compound, case, functional, remark, BE(Ga 2p3/2) relative to E_vac of the surface prior to adsorption (single-line experimental calibration) [eV]
OH-terminated β-Ga2O3(010) with 5.8 terminal and 5.8 bridging hydroxyls per nm², "surface Ga atom (bonded to 5 O; 1.6 Å below the adsorbate-free surface's top heavy atom) beside the adsorbed product of the step O-H* + Si2Cl6 → O-Si(SiCl3)Cl2* + HCl (SiCl3 = trichlorosilyl), coverage 0.73 per nm²", PBEsol ΔSCF on r2SCAN+rVV10 geometries, "its lab check passed, but had no case like this; its calibration, in a metal, may not carry over; the product may have lower forms", 1122.55